Formula	Space group	Theory	MCIA with cubic LaAlO3(001) (2% mismatch tolerance) [Å²]	Lattice-mismatch strain on (001)-oriented cubic LaAlO3 for the best simple match [%]
orthorhombic Bi2Re3O12	Aea2	r²SCAN	29	0.8